Simulation summary

Task: estimate the DFT (LDA) result for an isolated sheet of VOCl (vanadium(III) oxychloride) (both in-plane lattice constants changed by -2.4%).
Answer: work function 5.18 eV